Computed values

Fe2CoPdNi2, (100) thin film, around 11 Å in thickness, indices relative to the ordered structure's axes by HSE -> electron work function 4.03 eV
(10-10) hexagonal MnCu4In surface (space group P63mc, no. 186), d_slab = 4.2 Å by GGA-PBEsol -> electron work function 4.32 eV
(0001) hexagonal NbIr3 surface (space group P63/mmc, no. 194), d_slab = 8.9 Å by HSE -> electron work function 5.48 eV
Ru2Pt3 (space group R-3m), (10-11) surface, 4.7 Å film by HSE -> electron work function 5.26 eV
(110) tetragonal TiPd surface (space group P4/mmm, no. 123), d_slab = 15.8 Å by GGA-PBEsol -> electron work function 4.21 eV
W2P3 (space group C2/m), (001) surface, 7.6 Å film by HSE -> electron work function 4.78 eV
(110) monoclinic Y8RuCu2 surface (space group C2/m, no. 12), d_slab = 9.6 Å by HISS -> electron work function 2.97 eV
(110) monoclinic CaMgAuIn surface (space group C2/m, no. 12), d_slab = 12.4 Å by r²SCAN+SOC -> electron work function 3.92 eV
V4MoIr5 (space group P4/mmm), (101) surface, 10.8 Å film by SCAN+rVV10 -> electron work function 4.55 eV
(001) monoclinic Fe4Pt3Pd2 surface (space group C2/m, no. 12), d_slab = 23.0 Å by r²SCAN+rVV10 -> electron work function 4.90 eV
In3AlSb4 (space group C2/m), (100) surface, 7.0 Å film by HSE (remark: doubtful) -> electron work function 4.09 eV
(101) tetragonal Ca5PdAg4 surface (space group P4/mmm, no. 123), d_slab = 14.1 Å by GGA-PBEsol -> electron work function 3.27 eV
(010) orthorhombic ordered Hf0.5Zr0.5N surface (space group Pmmn, no. 59), d_slab = 6.8 Å by r²SCAN -> electron work function 2.04 eV
YTi2Co2 (space group I4/mmm), (100) surface, 4.1 Å film by BEEF-vdW -> electron work function 2.97 eV
CaPt2Ga2, (100) thin film, thickness: approx. 8 Å, indexing: ordered cell, substitution: Ba for outermost Ca by r²SCAN -> electron work function 3.37 eV
rhombohedral V2CAs2 (space group R-3m, no. 166), free-standing 2D crystal, 1-layer-thick film by HSE12s -> electron work function 5.21 eV
(001) monoclinic NbPt2Pd6 surface (space group C2/m, no. 12), d_slab = 11.8 Å by GGA-PBEsol -> electron work function 5.09 eV
(10-10) hexagonal UIrSn surface (space group P-62m, no. 189), d_slab = 12.6 Å by r²SCAN -> electron work function 3.33 eV
Fr2WBr6, (111) film, about 12 Å thick (on the ordered crystal's own axes) by GGA-PBEsol -> electron work function 4.00 eV
MnAsS4, germanium on the arsenic site (Ge_{As}) in a sheet, 1 out of 6 by HSE -> electron work function 5.74 eV
(010) monoclinic Ag2AlTe3 surface (space group Cc, no. 9), d_slab = 19.9 Å by HISS -> electron work function 6.00 eV
(010) orthorhombic TiTaW2 surface (space group Imm2, no. 44), d_slab = 4.5 Å by r²SCAN -> electron work function 4.58 eV
(10-10) hexagonal CoMoAs2 surface (space group P63/mmc, no. 194), d_slab = 8.9 Å by r²SCAN -> electron work function 4.85 eV
(11-20) hexagonal NbMoRuC surface (space group P-6m2, no. 187), d_slab = 7.5 Å by HSE -> electron work function 3.91 eV
Hf6CuTe2, (10-10) thin film, around 13 Å in thickness, indices relative to the ordered structure's axes by HSE -> electron work function 3.69 eV
La2Pt3NiIn2 (space group P3m1), (11-20) surface, 4.6 Å film by r²SCAN+rVV10 -> electron work function 3.35 eV
(001) cubic BaNiSn surface (space group P213, no. 198), d_slab = 10.3 Å by HSE -> electron work function 2.97 eV
ScNbGe, (001) thin film, thickness: approx. 7 Å, indexing: ordered cell, substitution: Sb for outermost Sc by HSE (remark: doubtful) -> electron work function 3.90 eV
AuAg5 (space group P4/mmm), (110) surface, 8.2 Å film by GGA-PBEsol -> electron work function 4.47 eV
HfRu2Ge (space group Fm-3m), (110) surface, 4.4 Å film by r²SCAN -> electron work function 4.17 eV
(101) tetragonal Hf2Ru surface (space group P4/mmm, no. 123), d_slab = 12.3 Å by GGA-PBEsol -> electron work function 3.92 eV
(001) orthorhombic V3Ru surface (space group Cmcm, no. 63), d_slab = 10.4 Å by LDA -> electron work function 4.86 eV